Calculated properties

We ran B3LYP-D4/C-PCM with 12 explicit outer waters on the monoanion [Si(C2H4NO2)2(OH)3]⁻ in water solution (trigonal bipyramidal, singlet, ligand bound by 2 amine N; ligand, in any protonation state: glycinate) and found that its average Si–N(amine) bond length is 1.991 angstrom, its average silicon–hydroxide bond distance is 1.653 angstrom, its number of hydrogen bonds donated to outer-sphere water molecules is 3 and its number of H-bonds accepted by the solute from the outer waters is 9.